At the PBEsol+D3(BJ) level, KLiTlBi in R3m (remark: doubtful: it relaxed to a cell whose proportions differ from the given one's by over 8%) shows a lowest optical phonon at the zone centre (negative if imaginary) of 77.38 cm⁻¹.